Simulation summary

Crystal & Space group & Method & Result \\
\hline
La₂IrZn₁₆ & #160 & r2SCAN meta-GGA & states at Fermi level with spin-orbit coupling 0.41 per eV per atom; cohesive energy with spin-orbit coupling 2.30 eV/atom \\
Mg₅AuIn₄ & #123 & r2SCAN meta-GGA & states at Fermi level with spin-orbit coupling 0.38 per eV per atom \\